{"compound": "clean (2×1)-reconstructed Si0.75Ge0.25(001)", "system": "reaction GeH4(g) → GeH3* + H* (dissociative adsorption) at the two atoms of one dimer (bare Si and bare Si), surface supercell of 2.41 nm²", "method": "RPBE//r2SCAN+rVV10", "remark": "r2SCAN+rVV10 missed its lab check on barriers; one random arrangement of the alloy", "activation barrier (from the adsorbed state) [eV]": 0.29, "transition-state energy (relative to the separated reactants) [eV]": 0.36, "reverse barrier [eV]": 2.11, "overall barrier (largest rise from any state to a later one) [eV]": 0.36}
{"compound": "(111)-oriented germanium in which every top surface atom carries one H atom", "system": "etch step (*Ge)3GeF + HF(g) → (*Ge)2GeF2 + *GeH (HF breaking the Ge-Ge back bond), in-plane cell area of 1.25 nm²", "method": "HSE06-D3(BJ)//r2SCAN+rVV10", "remark": "r2SCAN+rVV10 missed its lab check on barriers", "activation barrier (from the adsorbed state) [eV]": 2.17, "transition-state energy (relative to the separated reactants) [eV]": 1.77, "reverse barrier [eV]": 1.31}
{"compound": "hydroxylated m-ZrO2(-111) with 4.5 × 10¹⁴ bridging OH/cm²", "system": "reaction Ru(EtCp)(NC4H4) → Ru(NC4H4)* + EtCp* (Ru(EtCp)(NC4H4) = (ethylcyclopentadienyl)(pyrrolyl)ruthenium), supercell area of 1.33 nm²", "method": "r2SCAN+rVV10", "remark": "this method missed its lab check on barriers", "activation barrier (from the adsorbed state) [eV]": 3.02, "transition-state energy (relative to the separated reactants) [eV]": 1.35}
{"compound": "bare GaN(11-20) surface", "system": "reaction In(CH3)3(g) → In(CH3)2* + CH3* (dissociative adsorption; In(CH3)2 goes to the N atom and CH3 to the Ga atom) at two bonded surface atoms (bare Ga and bare N), surface supercell of 1.14 nm²", "method": "RPBE//r2SCAN+rVV10", "remark": "r2SCAN+rVV10 missed its lab check on barriers; a lower path may exist", "activation barrier (from the adsorbed state) [eV]": 0.34, "transition-state energy (relative to the separated reactants) [eV]": -0.02, "reverse barrier [eV]": 0.67}
{"compound": "α-Al2O3(0001) slab with a fluorinated surface holding 10.2 F per nm²", "system": "ligand transfer F* + AlCl(CH3)2 → CH3* + AlFCl(CH3), which hands CH3 to a top Al atom (originally bonded to 2 O and 2 F), cell area 1.37 nm²", "method": "rev-vdW-DF2//r2SCAN+rVV10", "remark": "r2SCAN+rVV10 missed its lab check on barriers; a higher saddle may lie on the way; the starting site has a lower form", "activation barrier (from the adsorbed state) [eV]": 0.67, "transition-state energy (relative to the separated reactants) [eV]": -0.77, "reverse barrier (from the adsorbed products) [eV]": 0.42, "overall barrier (largest rise from any state to a later one, desorption included) [eV]": 1.12}
{"compound": "Si(100)-(2×1):H with one H per dimer atom", "system": "reaction Si-H* + SiH2I2 → Si-SiH2I* + HI, supercell area of 1.18 nm²", "method": "optB88-vdW//r2SCAN+rVV10", "remark": "r2SCAN+rVV10 missed its lab check on barriers; other bonds change too; the saddle may be that of another motion", "activation barrier (from the adsorbed state) [eV]": 1.52, "transition-state energy (relative to the separated reactants) [eV]": 1.01, "largest barrier from a minimum on the path itself [eV]": 1.70}
{"compound": "amorphous HfO2 with 6.7 OH per nm²", "system": "reaction WCl5 → WCl4* + Cl*, 1.19 nm² cell", "method": "ωB97M-V//r2SCAN+rVV10", "remark": "r2SCAN+rVV10 missed its lab check on barriers; a higher saddle may lie on the way; includes a rearrangement of the surface; one patch of a glass that a learned potential made; other bonds change too", "activation barrier (from the adsorbed state) [eV]": 0.41}
{"compound": "a-TiO2 slab with 4.1 surface OH per nm²", "system": "reaction HfCpCl3 → Hf(C5H5)Cl2* + Cl* (HfCpCl3 = trichloro(cyclopentadienyl)hafnium), supercell area of 1.46 nm²", "method": "rev-vdW-DF2//r2SCAN+rVV10", "remark": "r2SCAN+rVV10 missed its lab check on barriers; one patch of a glass that a learned potential made; the saddle may be that of another motion", "activation barrier (from the adsorbed state) [eV]": 0.35, "transition-state energy (relative to the separated reactants) [eV]": -1.10}
{"compound": "Si0.5Ge0.5(100)-(2×1) slab with every dimer atom bonded to a single H", "system": "etch step (*Ge)2GeF2 + HF(g) → (*Ge)GeF3 + *GeH (HF breaking the Ge-Ge back bond; once the site has reacted with 1 HF), cell area 1.22 nm²", "method": "HSE06-D3(BJ)//r2SCAN+rVV10", "remark": "r2SCAN+rVV10 missed its lab check on barriers; one random arrangement of the alloy", "activation barrier (from the adsorbed state) [eV]": 2.02, "transition-state energy (relative to the separated reactants) [eV]": 1.63, "reverse barrier [eV]": 1.58}
{"compound": "H-covered Si(001)-2×1, with one C atom just under the site", "system": "reaction GeH4(g) + H* → GeH3* + H2(g) (exchange with a surface group; the molecule's Ge atom gives one of its own H atoms to the leaving group, and takes the surface's) at a surface Si atom, 2.36 nm² cell", "method": "rev-vdW-DF2//r2SCAN+rVV10", "remark": "not checked against measurements", "activation barrier (from the adsorbed state) [eV]": 1.95, "transition-state energy (relative to the separated reactants) [eV]": 1.74, "reverse barrier (from the adsorbed products) [eV]": 2.08, "overall barrier (largest rise from any state to a later one, desorption included) [eV]": 1.95}
{"compound": "α-cristobalite SiO2(101) with 4.9 single silanols per nm²", "system": "etch step (*O)3Zr(OH) + HF(g) → (*O)3ZrF + H2O(g) (HF replacing OH; Zr in place of the reacting Si atom), 1.63 nm² cell", "method": "HSE06-D3(BJ)//r2SCAN+rVV10", "remark": "r2SCAN+rVV10 missed its lab check on barriers; a barrierless path may exist; a higher saddle may lie on the way; the saddle covers only a later part of the step", "activation barrier (from the start of the path) [eV]": 0.33, "transition-state energy (relative to the separated reactants) [eV]": -1.15, "overall barrier (largest rise from any state to a later one, desorption included) [eV]": 0.97}
{"compound": "amorphous Si3N4 surface with 4.3 NH2 nm⁻² and 4.3 NH nm⁻²", "system": "reaction N-H* + TiBr4 → N-TiBr3* + HBr, supercell area of 1.16 nm²", "method": "HSE06-D3(BJ)//r2SCAN+rVV10", "remark": "r2SCAN+rVV10 missed its lab check on barriers; includes a surface proton's move; its edge-sharing tetrahedra may be unusually reactive; one patch of a glass that a learned potential made; the saddle may be that of another motion; the slab has a lower form", "activation barrier (from the adsorbed state) [eV]": 1.44}
{"compound": "bare (100) face of TiN", "system": "reaction iPrOH → C3H7O* + H* (by C-H scission, with the H going to the surface's N; iPrOH = isopropanol), supercell area of 1.16 nm²", "method": "optB88-vdW//r2SCAN+rVV10", "remark": "r2SCAN+rVV10 missed its lab check on barriers; its electronic state is in doubt", "activation barrier (from the adsorbed state) [eV]": 1.34, "transition-state energy (relative to the separated reactants) [eV]": 0.42}
{"compound": "AlN(10-10) fully covered by NH2 on the top Al sites and H on the top N sites, one per site", "system": "reaction N-AlMe(OiPr)* + NH3 → N-Al(NH2)(OiPr)* + CH4 (co-reactant's ligand exchange; following N-H* + AlMe2(OiPr) → N-AlMe(OiPr)* + CH4; the grafted Al is bonded to one N and one NH2 of the surface), surface supercell of 0.93 nm²", "method": "r2SCAN+rVV10", "remark": "this method missed its lab check on barriers; a lower path may exist", "activation barrier (from the adsorbed state) [eV]": 2.15, "transition-state energy (relative to the separated reactants) [eV]": 1.73, "reverse barrier (from the adsorbed products) [eV]": 2.31}
{"compound": "uncovered Ru(0001) surface", "system": "reaction MoCl3* → MoCl2* + Cl* (further dissociation; following MoCl5 → MoCl4* + Cl* and then MoCl4* → MoCl3* + Cl*; the grafted Mo is bonded to four Ru of the surface), surface supercell of 1.01 nm²", "method": "rev-vdW-DF2//r2SCAN+rVV10", "remark": "not checked against measurements; other bonds change too", "activation barrier (from the start of the path) [eV]": 0.03, "reverse barrier [eV]": 0.85}
{"compound": "bare Pt(111) slab", "system": "reaction Mo(CO)6 → Mo(CO)5* + CO*, supercell area of 1.07 nm²", "method": "rev-vdW-DF2//r2SCAN+rVV10", "remark": "r2SCAN+rVV10 missed its lab check on barriers; a lower, reacted state exists; its electronic state is in doubt", "activation barrier (from the adsorbed state) [eV]": 0.09}